First-principles data

Hf₃Nb₅N₈ (space group Fmm2, No. 42), ε_biax = +1.5% in the (001) plane; DFT-PBEsol; maximum first-shell N–neighbour separation r_max: 2.259 Å; relative change in the (001) interplanar spacing: -0.917 %